Simulation summary

zinc-blende GeSi in F-43m, Hf on Ge's site | DD-RSH-CAM | only thermodynamically stable charge state 0.00 e
N on C's site in a stack of monoclinic HfO2(001) between Ti3AlC(001) electrodes, 2.1 Å inside the electrode from interface 1, at a site bonded to 6 Ti, 7.5×10¹³ per cm² | GGA-PBEsol (remark: one site in one model; not checked against measurements) | formation energy at the electrode's Fermi level (against N2 molecules and graphite) -2.11 eV
Ce-doped polar orthorhombic Hf0.5Zr0.5O2 (Pca2₁) with Ce on 3.12% of cation sites, stress-free, one quasi-random Zr16Hf15CeO64 cell | HSE | mean static relative permittivity at constant strain 23.4 | long-axis (a) static dielectric constant, strain-clamped 20.2 | κ along b (static, fixed strain) 25.2 | static k value along the polar c axis at fixed strain 24.7
cubic copper in Fm-3m, W_Cu + C_i defect complex, 108-site supercell | r²SCAN (remark: not checked against measurements) | binding energy of the lowest-energy configuration found (positive = attractive) 1.232 eV
monoclinic HfO2 in P21/c, interstitial Ta, net spin 0 μB at charge +5 and 1 μB at charge +4 | r²SCAN (remark: the same atoms are lower as another defect; an unsure charge correction; such energies were too low in their lab check) | vertical emission energy for radiative electron capture at charge state +5 2.19 eV | vertical photoionization energy for electron emission from charge state +4 3.95 eV
an interstitial O2 molecule in amorphous InGaZnO4 (cooled at 3 K/ps), at a site beside a void where it rests at charge 0 as a triplet O2 molecule, with O bonded to In at 2.58 Å, and O bonded to no metal, Fermi level at the conduction band minimum, against O2 gas | HSE06 (relaxed in HSE06) (remark: a learned potential made the glass; not checked against measurements, and a related check on crystals missed; without dispersion; one site in one model) | defect formation energy, q = 0 1.25 eV | defect formation energy, q = -1 0.26 eV | defect formation energy, q = -2 -0.44 eV
clean Ge(001)-2×1, strained by +1.5% in its plane, reaction SiH3CH3(g) → SiH2CH3* + H* (dissociative adsorption) at the two atoms of one dimer (bare Ge and bare Ge), 2.64 nm² cell | r²SCAN+rVV10 | formed Si-Ge bond length in the final state (FS) 2.38 Å | formed H-Ge bond length in the final state (FS) 1.54 Å
gas-phase reaction Nb(NtBu)(NH2)3 → Nb(NtBu)(NH2)2 + NH2 | r²SCAN-D4//PBE0-D3(BJ) (remark: not checked against measurements) | bond dissociation enthalpy at 298 K 380.2 kJ mol⁻¹
clean InP(110) surface after uptake of 8.2 F atoms/nm², 1.47 nm² cell | r²SCAN+rVV10 (remark: a rebuilt layer, which a real surface needn't reach; this method missed its lab check on level shifts) | E_VBM − E_vac for the upper half of the slab -6.58 eV | CBM of the slab's upper half vs. vacuum -5.01 eV
RhI3 in C2/m | rev-vdW-DF2 | volume per atom 33.0 Å³ per atom
Si(100)-2×1 fully covered by H–Si–Si–NH2 dimers with the same orientation along the row, reaction NH2* + BuSH → SBu* + NH3 (BuSH = butanethiol), 1.18 nm² cell | HSE06-D3(BJ)//r²SCAN+rVV10 (remark: not checked against measurements) | reaction energy to the adsorbed products, relative to the separated reactants -0.93 eV | reaction energy from the separated reactants to the separated products -0.60 eV | gaseous product desorption energy 0.33 eV
Cl at the coincidence interface of Ru(0001) with Al-terminated α-Al2O3(0001), one solute atom per 0.76 nm², matched at 3:1 surface cells, rotated by 30°, Al2O3 strained by -1.6% and -1.6% | RPBE (remark: the same calculation in r2SCAN missed its lab check; an idealized interface, with no sites tried inside the Al2O3; the cell's two interfaces act on each other across the thin layer; a lower structure may exist) | change in ideal work of separation per segregant atom, Rice-Wang thermodynamic model, segregant on the Al2O3 fracture surface (negative if embrittling) -2.86 eV